Computed values

Task: estimate the r2SCAN result for Ag2Cu2PF [#99] (15 GPa).
Answer: average volume per atom 13.0 Å³/atom